trigonal ordered In₀.₅Ga₀.₅Sb (112̄0) surface in P3m1, no. 156, 11.1 Å film; PBEsol; average distance from each atom to its closest neighbor 2.682 Å; slab thickness between the outermost nuclei 9.660 Å; separation of the closest pair of atoms 2.612 Å